Computed values

ordered In0.5Ga0.5P0.5Sb0.5 (R3m), uniaxial strain ∥ [11-20]: -3% / DFT (r2SCAN) / average transverse strain 0.817 %
Zr2RuGe2 (P4/mbm), uniaxial strain ∥ [110]: -1% / DFT (r2SCAN) / average transverse strain 0.269 %
Hf5TaAg2 (P-4m2), uniaxial strain ∥ [001]: +1.2% / DFT (r2SCAN) / average transverse strain -0.264 %
In2Ga3P4Sb (R3m), -4.5% uniaxial strain along [11-20] / DFT (r2SCAN) / average transverse strain 1.141 %